* amorphous Ga-Zn oxide (Ga:Zn = 5:1), Ga atom (with a share of the trapped electrons; neighbours O at 1.87, 1.94, 1.95 and 2.03 Å; nearest metal Ga at 2.47 Å; 4.9 Å from the defect) at interstitial H (charge -1; as a hydroxyl; nearest metals Ga at 2.3 Å, Zn at 2.4 Å, Ga at 2.6 Å, Ga at 3.1 Å and Zn at 3.2 Å): r2SCAN ΔSCF (remark: not checked against measurements; a learned potential made the glass; metals trap two of the electrons; without the cell's charged background, about 0.2 eV higher per unit of positive charge) EB(Ga 2p) − ⟨EB(Ga 2p, defect-free film)⟩ -0.98 eV
* Si₂H₆/iPr-dad-covered CoSi₂(111) (Si-terminated, 0.7 iPr-dad/nm²), 1.49 nm² cell, iPr-dad: 1,4-diisopropyl-1,4-diazabutadiene: rev-vdW-DF2 net QTAIM charge on the adsorbate -0.06 e, adsorbate-induced work function change 0.11 eV, highest harmonic vibrational frequency of the adsorbate 2149 cm^-1
* ordered Hf₀.₅Zr₀.₅O₂ (Pc), Mn-for-Hf substitution, polar orthorhombic phase, Hf and Zr in alternate (001) planes, charge 0, spin 3/2, about C1 symmetry, nucleus: O with 1 Mn at 1.92 Å, 1 Hf at 2.23 Å and 1 Zr at 2.24 Å, 1.92 Å from the atom with the most spin: r2SCAN on HSE06 geometries CQ(¹⁷O) -4.96 MHz, Voronoi atomic spin population ρ 0.034 electrons
* silicon carbide (SiC) (P6₃mc), carbon on the silicon sublattice at the Si core of a basal 90° Shockley partial, 4H polytype, Burgers vector 1/3⟨1-100⟩, line along ⟨11-20⟩, glide plane (0001), core structure: glide set, with the double-period reconstruction, one defect per 12.3 Å of line: HSE06 on r2SCAN geometries (remark: the same calculation in r2SCAN missed its lab check in Si) defect–dislocation interaction energy at defect charge q = 0, with attraction counted as positive 1.39 eV
* O vacancy near the interface of ZrO₂ on SiO₂ on Si(001), second SiO₂/ZrO₂ interface (3), 0.1 Å into the amorphous SiO₂, at a site bonded to 3 Zr: HSE06 (remark: one site in one model; this method missed its lab check) (+1/0) charge transition level above the Si VBM 0.43 eV, thermodynamic transition level (+1/0), energy below the conduction band minimum of Si 0.70 eV, defect level (+1/0) above EV of a-ZrO₂ 3.73 eV, (+1/0) charge transition level below the CBM of amorphous ZrO₂ 1.34 eV, defect level (+1/0) above EV of a-SiO₂ 4.28 eV, (+1/0) charge transition level below the CBM of amorphous SiO₂ 3.20 eV
* bare monoclinic WO3(001), band of the Mo-O stretch of O bonded to Mo (one mode per cell) at the reacting site after the step MoO2Cl2 → MoO2Cl* + Cl*, 1.1 nm² cell: r2SCAN+rVV10 (remark: such values missed their lab check in r2SCAN+rVV10; the product may have lower forms) band position (harmonic approximation) 1034 cm^-1
* SiF₂(CH₃)₂* → SiF₂CH₃* + CH₃* on Pt(111): rev-vdW-DF2 (remark: not checked against measurements) surface reaction energy ΔE, each adsorbate in its own cell -0.92 eV
* β-Si₃N₄(0001) covered with NH₂ (6.0 nm⁻²) and NH (6.0 nm⁻²), band of the twist of NH2 bonded to Hf and Si (the lower in wavenumber of 2 such; one mode per cell) at the reacting site after the step N-HfCl(NH2)2* + NH3 → N-Hf(NH2)3* + HCl (earlier: HfCl4 binds at N-H and loses Cl as HCl, then NH3 replaces the grafted group's Cl with NH2, releasing HCl (twice)), A_cell = 1.5 nm²: r2SCAN+rVV10 (remark: such values missed their lab check in r2SCAN+rVV10; the product may have lower forms) band position (harmonic approximation) 904 cm^-1
* non-crystalline In–Ga–Zn oxide with [In]:[Ga]:[Zn] = 1:2:1, O atom (of a hydroxyl; neighbours Ga at 1.99 Å (which has 5 O), Zn at 2.25 Å (4 O), In at 2.28 Å (6 O); H at 1.003 Å; 1.0 Å from the defect) at interstitial H (charge +1; as a hydroxyl; nearest metals Zn at 2.3 Å, In at 2.4 Å, Ga at 2.6 Å, In at 2.6 Å and Ga at 2.8 Å), broadening of 1 eV, energy axis shifted so the ZnO peak matches experiment: r2SCAN with half a core hole (remark: not checked against measurements; a learned potential made the glass) X-ray absorption cross-section σ at O K-edge peak 1 of 3 1.12 Mb, O K-edge XAS peak cross-section (peak 2 of 3) 1.36 Mb, absolute height of the 3rd of 3 oxygen K-edge absorption peaks 0.54 Mb
* amorphous In-Zn mixed oxide with a molar In-to-Zn ratio of 2:1, O atom (bonded to 2 In and 2 Zn; 3.78 Å from the defect) at an O vacancy (charge +2; the missing O was bonded to 3 In and 1 Zn; nearest metals Zn at 2.1 Å, In at 2.4 Å, In at 2.5 Å, In at 3.0 Å and Zn at 3.7 Å): r2SCAN (remark: such values missed their lab check; a learned potential made the glass; includes a lasting rearrangement of the glass) ¹⁷O quadrupolar coupling constant C_Q -3.10 MHz, asymmetry parameter of the nuclear quadrupole interaction 0.18
* hydroxylated α-phase Al₂O₃(0001) at 15.3 bridging OH per nm², reaction O-AlMeCl* + N2O → O-AlCl(OMe)* + N2 (oxidant's insertion; following O-H* + AlMe2Cl → O-AlMeCl* + CH4; the grafted Al is bonded to one O and two OH of the surface), lateral cell size 1.37 nm²: transition-state theory on RPBE//r2SCAN+rVV10 (remark: not checked against measurements) log10 of the barrier-crossing rate in s⁻¹ per vacant site from the gas phase at 100 °C and 1 Torr -23.5, log10 of the barrier-crossing rate in s⁻¹ per vacant site from the gas phase at 200 °C and 1 Torr -18.1, log10 of the barrier-crossing rate in s⁻¹ per vacant site from the gas phase at 300 °C and 1 Torr -14.5, log10 of the barrier-crossing rate in s⁻¹ per vacant site from the gas phase at 400 °C and 1 Torr -12.0
* clean rutile TiO₂(110), surface Ti atom (bonded to 5 O, and to C of the adsorbate; 0.9 Å below the adsorbate-free surface's top heavy atom) beside the adsorbed product of the step InMe3 → InMe2* + Me*, surface coverage 0.87 nm⁻²: r2SCAN on r2SCAN+rVV10 geometries (remark: the product may have lower forms) ground-state partial charge on Ti from Bader analysis 2.21 e
* Ru(DMPD)(EtCp)/H₂O thermal ALD process for Ru on Ru(0001), doses: 10 Pa for 2 s then 100 Pa for 10 s, with 5 s purges, dmpd: 2,4-dimethylpentadienyl: a mean-field microkinetic model on r2SCAN+rVV10//rev-vdW-DF2 (worse than guessing on published processes) (remark: this model missed its lab check; the model has no sink for the precursor's carbon, so any that stays limits growth; no growth of Ru, with solid C favoured; that may be false, as this functional puts deposition too far uphill; the cycles swing, perhaps falsely, and their mean is taken) net per-cycle Ru growth at 300 °C 0.043 atoms/nm²
* diamond cubic Si (Fd-3m), Sb on Si's site next to interstitial Si, net spin 1 μB at charge +2 and 0 μB at charge +1: DD-r2SCAN (remark: it has rearranged away from the named sites; the pair isn't bound at some charges; such barriers missed their lab check, and real ones can be far lower) Marcus barrier for electron capture in charge state +2 0.70 eV, Marcus barrier height for hole trapping at the defect with charge +1 0.01 eV
* amorphous In-Zn mixed oxide with a molar In-to-Zn ratio of 1:3, Zn atom (bonded to 4 O; 3.53 Å from the defect) at two interstitial H from a split H2 (charge 0; as one H on metal and a hydroxyl; the metals nearest to either H are Zn at 1.6 Å, Zn at 1.7 Å, Zn at 2.5 Å, Zn at 2.5 Å and In at 2.7 Å): r2SCAN (remark: not checked against measurements; a learned potential made the glass; includes a lasting rearrangement of the glass; with the core hole its sign may differ) initial-state Zn 1s core-level binding energy shift relative to the Zn average in the defect-free film 0.05 eV, initial-state Zn 1s core-level binding energy shift relative to the same atom in the defect-free structure -0.15 eV
* SiH2I2 adsorbed on Si-terminated IrSi(011) (axes b < a < c) precovered with 5.1 F per nm², 1.57 nm² cell: rev-vdW-DF2 (remark: this method missed its lab check on clean surfaces; it may split as it lands) ΔE_ads (negative for stable adsorption) -0.91 eV
* IGZO (InGaZnO₄) (P2/m), complex formed by a W-for-In substitution and a Hf-for-In substitution, ordered cation sublattice, on the In site of 6 O neighbours (2.19 Å mean bond length) and the In site of 6 O neighbours (2.19 Å mean bond length), net spin 1 μB at +3, 2 μB at +2, in a metastable state at +2: DD-r2SCAN (remark: the pair isn't bound at some charges) ΔQ (+3/+2) 1.98 amu^½ Å, largest atom displacement on changing charge state, +3/+2 0.13 Å
* reaction Ni(acac)2* → Ni(CH3C(O)CHC(CH2)O)(acac)* + H* on Ni/Si-terminated NiSi(111) precovered with 1.3 acac per nm², 1.54 nm² cell, acac: acetylacetonate: harmonic transition-state theory on r2SCAN+rVV10//rev-vdW-DF2 (remark: the same calculation in rev-vdW-DF2 missed its lab check on clean surfaces' barriers; may be too fast, as any rise to the separated fragments isn't counted) 200 °C forward rate constant, log10(k/s⁻¹) 1.5, 300 °C forward rate constant, log10(k/s⁻¹) 3.4, 400 °C forward rate constant, log10(k/s⁻¹) 4.8, log10 of the reactive sticking probability at 300 °C, assuming no blocking by the layer -0.4
* ferroelectric t-KNbO₃(001) (P4mm) between (001)-oriented iron plates with no voltage across them, 17 cation planes with NbO₂ outermost, Fe in the bcc structure strained to the film's in-plane cell, sharp-interface monodomain model: HSE06 band edges on the r2SCAN+rVV10 line-up (remark: this method missed its lab check; sensitive to the k-mesh; carriers spilled into the film in r2SCAN+rVV10, so barriers and fields reflect a pinned band edge, not the interface) electron barrier Φe at the interface with negative bound polarization charge 0.64 eV, electron barrier height for polarization directed toward the interface -0.23 eV, hole barrier Φh at the interface with negative bound polarization charge 2.26 eV, hole SBH at the interface on the head side of the polarization vector 3.13 eV
* step Al(N,N'-dimethylacetamidinate)(C₂H₅)₂* → Al(C₂H₅)₂* + N,N'-dimethylacetamidinate* on Al-terminated NiAl(100), Me-amd: N,N'-dimethylacetamidinate: harmonic transition-state theory on RPBE//rev-vdW-DF2 lg(k_rev/s⁻¹) at 300 °C, site-normalised, unit coverages 4.0, log₁₀ of the surface reaction probability per collision from the gas phase at 300 °C -5.6
* ruthenium monosilicide (RuSi) (Pm3̄m), vacancy-assisted Cr migration, substituting for Ru, as a complex with a vacant Ru site: r2SCAN (remark: not checked against measurements; may not be converged with the cell's size) impurity–vacancy binding energy (positive if attractive) -0.21 eV
* BN (F-43m), recoiling B atom, bonded to 4 N, 184-atom cell at 0 K, kicked along [-1 1 0.2], 43° from pointing at a bonded neighbour, on a line that passes 0.3 Å from the B atom 2.5 Å ahead: r2SCAN molecular dynamics maximum displacement of the primary knock-on atom after a recoil of 11.9 eV 1.24 Å, maximum displacement of the primary knock-on atom after a recoil of 14.3 eV 1.43 Å, maximum displacement of the primary knock-on atom after a recoil of 17.2 eV 1.65 Å, maximum displacement of the primary knock-on atom after a recoil of 20.6 eV 1.98 Å, maximum displacement of the primary knock-on atom after a recoil of 24.8 eV 2.67 Å, maximum displacement of the primary knock-on atom after a recoil of 27.1 eV 3.15 Å
* free-standing Hf₀.₅Zr₀.₅O₂ slab (parent phase: monoclinic P21/c, orientation: (1̄11), cation layers: 6), Hf and Zr alternating plane by plane, bare surfaces, 2 Ga on Hf sites and 1 O vacancy per 44 Å² lateral cell, dopants in the middle layers: r2SCAN+rVV10 (remark: not checked against measurements) E_sol(Ga) per Ga, β-Ga₂O₃ absorbed, monoclinic HfO₂ expelled 1.320 eV per Ga, unsigned change in vacuum-level step relative to the undoped film 0.13 eV
* WOF₄(g) + 3 HCOOH(g) = W(s) + 3 CO₂(g) + H₂O(g) + 4 HF(g): optB88-vdW//rev-vdW-DF2 (remark: this method missed its lab check, putting depositions too far uphill) reaction energy from total electronic energies 2.41 eV, reaction Gibbs energy at 200 °C with all gaseous species at partial pressures of 1 bar -0.15 eV, reaction Gibbs energy at 300 °C with all gaseous species at partial pressures of 1 bar -0.65 eV, reaction Gibbs energy at 400 °C with all gaseous species at partial pressures of 1 bar -1.16 eV
* clean Cu₂O(111) surface, surface Cu atom (bonded to H and O; 0.8 Å below the adsorbate-free surface's top heavy atom) beside reacted SiH3(NiPr2) (split into C6H16NSi (on Cu and O) and H (on Cu)), surface coverage 0.81 nm⁻²: r2SCAN ΔSCF on r2SCAN+rVV10 geometries (remark: its lab check passed, but had no case like this; another termination may be more stable; the surface is metastable, as it has a lower form; includes a rearrangement of the slab; its calibration, in a metal, may not carry over; other products may be lower; less sure for a transition metal in a compound) Cu 2p3/2 binding energy (referenced to the vacuum level of the adsorbate-free surface, calibrated to one measured line) 937.90 eV
* gaseous Ti(CH3CH(CH2)O)(CH3CH(CH3)O)3: ωB97M-V//ωB97X-D3(BJ) GS spin multiplicity 2
* amorphous HfO₂ surface at a coverage of 6.7 F atoms per nm², surface Hf atom (bonded to 5 F and O, and to N of the adsorbate; 1.7 Å below the adsorbate-free surface's top heavy atom) beside intact adsorbed N2H4, surface coverage 0.84 nm⁻²: r2SCAN on r2SCAN+rVV10 geometries (remark: one small patch, and a learned potential made the glass; the surface is metastable, as it has a lower form; a bond of the surface opens) ground-state partial charge on Hf from Bader analysis 2.73 e, QTAIM charge of Hf in the presence of the core hole, including the hole's charge 2.92 e
* AlH(CH₃)₂ on the Al-terminated (100) surface of RuAl precovered with 13.0 F/nm², lateral cell area: 1.07 nm²: RPBE//rev-vdW-DF2 (remark: the same calculation in rev-vdW-DF2 missed its lab check on clean surfaces; the surface itself rearranges; it binds differently on the clean surface) shift in adsorption energy vs. the clean surface (positive if weaker) 0.52 eV
* exchange reaction WH₃Cl₂(g) + BH₃(g) → WH₄Cl(g) + BH₂Cl(g): r2SCAN-D4//ωB97X-D3(BJ) (remark: not checked against measurements; strong spin-orbit coupling is left out) enthalpy change of the reaction at 298 K 53.3 kJ mol⁻¹
* non-crystalline In–Ga–Zn oxide with [In]:[Ga]:[Zn] = 4:2:3, O atom (bonded to 1 In, 1 Ga and 1 Zn; to 2 In, 1 Ga and 1 Zn without the defect; 3.54 Å from the defect) at an O vacancy with one H 2.8 Å away (charge -1; as H on metal; the missing O was bonded to 3 In; the metals nearest to the vacant site are In at 1.9 Å, In at 2.0 Å, In at 2.5 Å, In at 3.1 Å and In at 3.2 Å): r2SCAN (remark: not checked against measurements; a learned potential made the glass; metals trap two of the electrons, and in HSE06 such forms are almost never as stable as charge +1; without the cell's charged background, about 0.2 eV higher per unit of positive charge; with the core hole its sign may differ) initial-state O 1s core-level binding energy shift relative to the O average in the defect-free film -0.40 eV, initial-state O 1s core-level binding energy shift relative to the same atom in the defect-free structure -0.34 eV
* initially unpassivated TiN(100) with sulfur adsorbed to an areal density of 2.8 atoms/nm², A = 0.71 nm² per surface cell: r2SCAN+rVV10 (remark: a rebuilt layer, which a real surface needn't reach) mean Bader charge before modification of surface Ti bonded to 1 S of the added atoms 1.84 e, mean QTAIM (Bader) atomic charge of surface Ti in the modified surface, 1 added S attached 1.86 e, mean Ti–N back-bond length before modification, for back bonds that stay intact, surface Ti bonded to 1 of the added S 2.118 Å, mean d(Ti–N) of intact back bonds, post-modification, surface Ti with 1 added S 2.183 Å
* polar orthorhombic zirconia, Ce-for-Zr substitution: r2SCAN (remark: this charge state isn't settled) Bader charge of the Ce atom in charge state +2 2.41 e